First-principles data

DFT-r2SCAN predicts that a substitutional nickel impurity at the copper site in TiIr$_{2}$Cu (P4/mmm, #123) (site fraction 1/8) has a lattice constant a of 3.906 Å, a lattice constant c of 3.579 Å, a mean distance from the doped site to its 12 nearest neighbours of 2.674 Å and a change in volume per atom of -0.276 %.
DFT-r2SCAN predicts that V substituting for Te in Sc2MnTeO8 (Cmmm) (1 in 4) has a lattice constant a of 6.486 Å, a lattice constant b of 6.763 Å, a lattice constant c of 6.074 Å, a mean distance from the doped site to its 6 nearest neighbours of 1.893 Å and a change in volume per atom of -1.106 %.
DFT-r2SCAN gives SrGeS3 (Pm-3m) a lattice constant a of 4.784 Å, a density of 3.889 g/cm³, a mean distance to the nearest neighbour of 2.590 Å and a mean distance from Ge to its 6 nearest neighbours of 2.392 Å.
DFT-r2SCAN gives Sr$_{2}$AuCu$_{3}$Sn$_{4}$ (P-4m2, #115) a lattice constant a of 4.594 Å and a lattice constant c of 10.81 Å.
DFT-HSE06 predicts that a substitutional sulfur impurity at the oxygen site (site 7 of 8) in AgNb$_{3}$O$_{8}$ (Cm, #8) (6.25% S substitution) has a lattice constant a of 13.41 Å, a lattice constant b of 3.883 Å, a lattice constant c of 7.312 Å, a mean distance from the doped site to its 3 nearest neighbours of 2.433 Å and a change in volume per atom of 5.054 %.
DFT-r2SCAN predicts that Mg$_{3}$YCu$_{3}$ (P6$_{3}$/m, #176) has a lattice constant a of 8.213 Å, a lattice constant c of 4.428 Å, a density of 4.525 g/cm³, a mean distance to the nearest neighbour of 2.646 Å and a shortest distance between two atoms of 2.593 Å.
rVV10 gives a substitutional niobium impurity at the arsenic site (3-fold site) in monoclinic diarsenic tritelluride (site fraction 1/12) a lattice constant a of 14.09 Å, a lattice constant b of 4.130 Å, a lattice constant c of 10.28 Å, a mean distance from the doped site to its 3 nearest neighbours of 2.892 Å and a change in volume per atom of -2.788 %.
DFT-r2SCAN gives Sc2Rh4ZnIn (C2/m) a lattice constant a of 7.700 Å, a lattice constant b of 4.451 Å, a lattice constant c of 7.716 Å, a density of 9.081 g/cm³, a mean distance to the nearest neighbour of 2.660 Å and a mean distance from In to its 8 nearest neighbours of 2.749 Å.
DFT-r2SCAN predicts that a substitutional indium impurity at the silicon site in PtPdSi (P4/nmm, #129) (site fraction 1/8) has a lattice constant a of 3.816 Å, a lattice constant c of 6.342 Å, a mean distance from the doped site to its 9 nearest neighbours of 2.779 Å and a change in volume per atom of 2.253 %.
DFT-r2SCAN predicts that Mg$_{3}$HfAu$_{4}$ (P4/mmm, #123) has a lattice constant a of 3.244 Å and a lattice constant c of 13.67 Å.
DFT-r2SCAN gives MgCdZnO$_{3}$ (P6$_{3}$mc, #186) a lattice constant a of 3.334 Å and a lattice constant c of 16.46 Å.
DFT-PBEsol gives a (101)-cut slab of CoIn$_{2}$ (ca. 8 Å thick) a lattice constant a of 6.230 Å, a lattice constant b of 8.407 Å, a mean distance to the nearest neighbour of 2.565 Å and a height between the outermost atoms of 6.814 Å.
DFT-r2SCAN predicts that La$_{7}$Pt$_{2}$Te$_{2}$ (Imm2, #44) has a lattice constant a of 4.151 Å, a lattice constant b of 16.77 Å and a lattice constant c of 10.15 Å.
DFT-r2SCAN gives a substitutional aluminum impurity at the boron site in TaMo$_{2}$B$_{2}$ (P4/mbm, #127) (site fraction 1/12) a lattice constant a of 6.167 Å, a lattice constant c of 3.191 Å, a mean distance from the doped site to its nearest neighbour of 2.131 Å and a change in volume per atom of 2.746 %.
DFT-r2SCAN gives Pd substituting for Cu in MgHfCu4 (F-43m) (1 in 16) a lattice constant a of 7.001 Å, a mean distance from the doped site to its 6 nearest neighbours of 2.546 Å and a change in volume per atom of 1.206 %.
DFT-r2SCAN predicts that a substitutional chlorine impurity at the selenium site in Y$_{4}$AsSe$_{3}$ (Pm-3m, #221) (site fraction 1/12) has a lattice constant a of 5.770 Å, a mean distance from the doped site to its 6 nearest neighbours of 3.001 Å and a change in volume per atom of -0.145 %.
DFT-r2SCAN predicts that a substitutional antimony impurity at the lead site (next to 3 S and 3 Se) in Pb$_{5}$S$_{2}$Se$_{2}$Te (Cm, #8) (site fraction 1/15) has a lattice constant a of 7.636 Å, a lattice constant b of 4.379 Å, a lattice constant c of 17.70 Å, a mean distance from the doped site to its 6 nearest neighbours of 2.909 Å and a change in volume per atom of -0.019 %.
DFT-r2SCAN gives a substitutional silicon impurity at the beryllium site in bromellite (beryllium monoxide) (site fraction 1/24) a lattice constant a of 2.709 Å, a lattice constant c of 4.510 Å, a mean distance from the doped site to its 4 nearest neighbours of 1.942 Å and a change in volume per atom of 4.137 %.
DFT-r2SCAN gives CaAg$_{2}$Se$_{2}$ (P-3m1, #164) a lattice constant a of 4.336 Å and a lattice constant c of 7.122 Å.
DFT-r2SCAN predicts that a substitutional silicon impurity at the gallium site (site 4 of 4) in Ga$_{6}$AsSb$_{5}$ (R3, #146) (site fraction 1/12) has a lattice constant a of 7.414 Å, a lattice constant c of 21.01 Å, a mean distance from the doped site to its 4 nearest neighbours of 2.607 Å and a change in volume per atom of 0.191 %.
DFT-r2SCAN predicts that a substitutional lead impurity at the lithium site (next to 4 Li and 4 Si) in Li$_{2}$MgSi (F-43m, #216) (site fraction 1/32) has a lattice constant a of 6.416 Å, a mean distance from the doped site to its 8 nearest neighbours of 2.908 Å and a change in volume per atom of 2.611 %.
DFT-r2SCAN predicts that a substitutional tungsten impurity at the molybdenum site in TaNbMo$_{2}$ (P4/mmm, #123) (6.25% W substitution) has a lattice constant a of 3.217 Å, a lattice constant c of 6.440 Å, a mean distance from the doped site to its 8 nearest neighbours of 2.792 Å and a change in volume per atom of 0.133 %.
DFT-r2SCAN predicts that a substitutional tungsten impurity at the palladium site in TiPd$_{2}$ (I4/mmm, #139) (site fraction 1/18) has a lattice constant a of 3.217 Å, a lattice constant c of 8.873 Å, a mean distance from the doped site to its 14 nearest neighbours of 2.890 Å and a change in volume per atom of 0.546 %.
DFT-r2SCAN predicts that S substituting for Sb (site 1 of 7) in In7GaAsSb7 (Cm) (1 in 21) has a lattice constant a of 7.896 Å, a lattice constant b of 4.556 Å, a lattice constant c of 29.79 Å, a mean distance from the doped site to its 4 nearest neighbours of 2.692 Å and a change in volume per atom of -0.706 %.
r²SCAN+D3(BJ) gives W$_{3}$Mo$_{2}$S$_{10}$ (Cm, #8) a lattice constant a of 12.48 Å, a lattice constant b of 3.171 Å, a lattice constant c of 14.22 Å, a density of 6.573 g/cm³, a mean distance to the nearest neighbour of 2.400 Å and a β of the conventional cell of 107.3 °.
DFT-r2SCAN gives a substitutional zirconium impurity at the hafnium site in HfPd$_{6}$Al (P4/mmm, #123) (site fraction 1/4) a lattice constant a of 3.948 Å, a lattice constant c of 7.795 Å, a mean distance from the doped site to its 12 nearest neighbours of 2.810 Å and a change in volume per atom of 0.169 %.
DFT-r2SCAN predicts that a substitutional gold impurity at the zinc site in RbLiZnO$_{2}$ (C2/m, #12) (site fraction 1/6) has a lattice constant a of 10.88 Å, a lattice constant b of 3.445 Å, a lattice constant c of 8.491 Å, a mean distance from the doped site to its 4 nearest neighbours of 2.286 Å and a change in volume per atom of 3.919 %.
DFT-r2SCAN gives Cl substituting for S in Pd3S4 (Fd-3m) (1 in 32) a lattice constant a of 10.06 Å, a mean distance from the doped site to its 4 nearest neighbours of 2.565 Å and a change in volume per atom of 0.454 %.
r²SCAN+D3(BJ) predicts that InGa$_{5}$Te$_{4}$S$_{2}$ (Cm, #8) has a lattice constant a of 17.37 Å, a lattice constant b of 3.973 Å, a lattice constant c of 10.41 Å, a density of 5.029 g/cm³, a mean distance to the nearest neighbour of 2.484 Å and a β of the conventional cell of 107.3 °.
r²SCAN+D3(BJ) predicts that a substitutional phosphorus impurity at the sulfur site (1-fold site) in BiSbOS$_{2}$ (P4/nmm, #129) (25% P substitution) has a lattice constant a of 3.857 Å, a lattice constant c of 14.04 Å, a mean distance from the doped site to its nearest neighbour of 2.438 Å and a change in volume per atom of 0.730 %.
DFT-r2SCAN predicts that Ga substituting for Ge (site 4 of 5) in Ge15Si (Fmm2) (1 in 30) has a lattice constant a of 7.994 Å, a lattice constant b of 7.981 Å, a lattice constant c of 22.70 Å, a mean distance from the doped site to its 4 nearest neighbours of 2.438 Å and a change in volume per atom of 0.004 %.
DFT-r2SCAN predicts that MgLaNiAl (Cmc2$_{1}$, #36) has a lattice constant a of 4.408 Å, a lattice constant b of 9.836 Å, a lattice constant c of 7.516 Å, a density of 5.073 g/cm³, a mean distance to the nearest neighbour of 2.604 Å and a shortest distance between two atoms of 2.603 Å.